DFT results

CsRhF₅ (#74) / DFT (r2SCAN) / E_f -2.2 eV/atom